Computed values

amorphous In-Ga-Zn-O (In:Ga:Zn = 2:1:2), O atom (neighbours Zn at 2.09 Å (which has 4 O), In at 2.22 Å (5 O), In at 2.23 Å (5 O), In at 2.34 Å (7 O)), pristine, quenched model 5
functional: r2SCAN ΔSCF
remark: not checked against measurements; a learned potential made the glass
O 1s chemical shift in binding energy, referenced to the average of all O sites in the defect-free film: -0.05 eV

amorphous Ga2O3, O atom (of a hydroxyl; neighbours Ga at 1.88 Å (which has 4 O), Ga at 1.94 Å (5 O); H at 0.976 Å; 0.98 Å from the defect) at interstitial H (charge +1; as a hydroxyl; nearest metals Ga at 2.5 Å, Ga at 2.5 Å, Ga at 2.8 Å, Ga at 2.9 Å and Ga at 3.2 Å)
functional: HSE06 ΔSCF on r2SCAN geometries
remark: a learned potential made the glass; includes a lasting rearrangement of the glass; without the cell's charged background, about 0.2 eV higher per unit of positive charge
O 1s chemical shift in binding energy, referenced to the average of all O sites in the defect-free film: 1.72 eV

amorphous InZnO_x (In/Zn = 1/2), O atom (of a hydroxyl; neighbours In at 2.12 Å (which has 6 O), In at 2.14 Å (6 O); H at 0.978 Å; 0.98 Å from the defect) at interstitial H (charge +1; as a hydroxyl; nearest metals Zn at 2.3 Å, In at 2.5 Å, In at 2.6 Å, In at 2.8 Å and In at 2.9 Å)
functional: LAK ΔSCF on r2SCAN geometries
remark: a learned potential made the glass; without the cell's charged background, about 0.2 eV higher per unit of positive charge
O 1s chemical shift in binding energy, referenced to the average of all O sites in the defect-free film: 1.07 eV

amorphous In-Ga-Zn-O (In:Ga:Zn = 2:3:1), O atom (neighbours Ga at 1.86 Å (which has 5 O), Zn at 2.03 Å (5 O), In at 2.10 Å (6 O); 2.85 Å from the defect) at interstitial H (charge -1; as H on metal; nearest metals Zn at 1.7 Å, Zn at 2.0 Å, In at 2.4 Å, In at 2.8 Å and Ga at 3.6 Å)
functional: LAK ΔSCF on r2SCAN geometries
remark: not checked against measurements; a learned potential made the glass; usually not the lowest form at this charge; includes a lasting rearrangement of the glass; without the cell's charged background, about 0.2 eV higher per unit of positive charge
O 1s chemical shift in binding energy, referenced to the average of all O sites in the defect-free film: -1.15 eV